Simulation summary

Compound  Case  Functional  Remark  Result
thermal ALD of ZrSi2 on Si-terminated ZrSi2(021) (axes c < a < b) from ZrCpCl3, then SiHCl3, then H2  doses: 10 Pa for 2 s then 100 Pa for 10 s then 100 Pa for 10 s, with 5 s purges  a mean-field microkinetic model on rev-vdW-DF2 (worse than guessing on published processes)  this model missed its lab check; the model has no sink for the precursor's carbon, so any that stays limits growth; some by-products' volatility is assumed; saturation is unsure, as dense layers rebuild the surface; etching, with solid C favoured; that may be false, as this functional puts deposition too far uphill; the amount may depend on the film's assumed reach  net Si atom uptake per ALD cycle at 400 °C -10 atoms/nm²; net Zr atom uptake per ALD cycle at 400 °C -5.0 atoms/nm²
thermal (non-plasma) ALD process for TiSi2 on Si-terminated C49-TiSi2(021), in the axis setting a < c < b, with sequential TiF4, Si2Cl6 and H2 exposures  doses: 10 Pa for 2 s then 100 Pa for 10 s then 100 Pa for 10 s, with 5 s purges  a mean-field microkinetic model on optB88-vdW//rev-vdW-DF2 (worse than guessing on published processes)  this model missed its lab check; some by-products' volatility is assumed; etching; that may be false, as this functional puts deposition too far uphill  net Si atom uptake per ALD cycle at 400 °C -0.42 atoms/nm²; net Ti atom uptake per ALD cycle at 400 °C -0.21 atoms/nm²